## Mn3CoFe2 (#10), under 4 GPa
HSE12s results
total magnetic moment per atom: 0.00 μB per atom

## Cu5NiRh4 (#156)
hybrid DFT (HSE06) results
total magnetic moment per atom: 0.21 μB per atom

## Fe4Pt6CoNi (P4/mmm), at 4 GPa
hybrid DFT (HSE06) results
total magnetic moment per atom: 1.52 μB per atom

## VSn2PtS8 (P-3m1), spins ferromagnetic
vdW-DF results
total magnetic moment per atom: 0.08 μB per atom